The (130) facet of Fe₇Ge (iron germanide) in C2/m, monoclinic was studied in r2SCAN+rVV10, where its electron work function equals 3.97 eV.

Within r2SCAN meta-GGA, the (110) facet of Ti₄Cr₂Ge₅ (titanium chromium germanide) in Ibam, orthorhombic is found to have an electron work function of 4.95 eV.

Within r2SCAN meta-GGA, a C15 CaNi₂(100) slab is found to have an electron work function of 3.12 eV.

The (10-10) surface of Sc2Mn3Fe in P63/mmc was studied in DFT (PBEsol), where its electron work function equals 3.41 eV.

Within r2SCAN meta-GGA, an intermetallic LuTaRu₄Sn₂(211) slab in I4₁/amd, tetragonal is found to have an electron work function of 3.89 eV.

a Hf₂TaC₂N(10-10) slab in P6₃/mmc, hexagonal was studied in r2SCAN meta-GGA, where its electron work function equals 3.26 eV.

Within r2SCAN meta-GGA, the (211) surface of LuFe4P2 in P42/mnm is found to have an electron work function of 4.21 eV.

The (100) surface of CoPd3S4 in P42/m was studied in DFT (PBEsol), where its electron work function equals 5.05 eV.